r2SCAN meta-GGA gives CaPtH3 (space group C2/c) an energy above hull of 0.0 meV/atom, a cohesive energy of 3.61 eV/atom, a density of 6.98 g/cm³ and a formation energy with spin-orbit coupling of -0.641 eV/atom.
r2SCAN+rVV10 shifted to the HSE06 gap predicts that CaY2Se4 (space group Imma) has a refractive index at long wavelengths of 2.44, an electronic permittivity of 5.94, a refractive index at 589 nm of 2.63, a birefringence at long wavelengths of 0.058, a birefringence at 589 nm of 0.087 and an onset of direct absorption at 1 per μm of 2.96 eV.
r2SCAN meta-GGA gives Hf4PdGa (space group P4/mcc) a states at the Fermi level of 0.65 per eV per atom.
r2SCAN+rVV10 predicts that K3NpPu3Se8 (space group R-3m) has a nearest neighbours (Np–Se) of 2.84 Å, a nearest neighbours (Pu–Se) of 2.93 Å and a nearest neighbours (K–Se) of 3.30 Å.